{"compound": "beta-Ga2O3", "system": "gallium-site lithium (LiGa), charge +1, spin 3/2, on the Ga site with 4 O at a mean 1.84 Å, about Cs symmetry, nucleus: Ga with 4 O at 1.83 to 1.86 Å, 5.33 Å from the atom with the most spin", "method": "hybrid DFT (HSE06)", "remark": "the ground state is unsure; the isotropic part lacks core polarization", "isotropic hyperfine parameter a(⁶⁹Ga) [MHz]": -12.7, "⁶⁹Ga anisotropic hyperfine parameter b (A∥ = a + 2b) [MHz]": 0.31}
{"compound": "wurtzite GaN", "space_group": "P63mc", "system": "Li on Ga's site next to Sc on Ga's site, charge 0, spin 1, about Cs symmetry, nucleus: Ga with 4 N at 1.89 to 1.97 Å, 3.29 Å from the atom with the most spin, mean of 2 alike", "method": "r2SCAN on HSE06 geometries", "remark": "the isotropic part lacks core polarization; in a test radical the isotropic part was over 25% off the all-electron value", "isotropic hyperfine parameter a(⁶⁹Ga) [MHz]": -13.9, "⁶⁹Ga anisotropic hyperfine parameter b (A∥ = a + 2b) [MHz]": 0.45}
{"compound": "cubic GaAs", "system": "arsenic-site sulfur neighboring a gallium-on-arsenic antisite defect (SAs–GaAs), charge 0, spin 1/2, about C1 symmetry, nucleus: Ga with 1 Ga at 2.43 Å and 3 As at 2.46 to 2.51 Å, 2.43 Å from the atom with the most spin", "method": "DD-PBE0 on HSE06 geometries", "remark": "sensitive to the k-mesh; the isotropic part lacks core polarization", "isotropic hyperfine parameter a(⁶⁹Ga) [MHz]": 160, "⁶⁹Ga anisotropic hyperfine parameter b (A∥ = a + 2b) [MHz]": 18.2}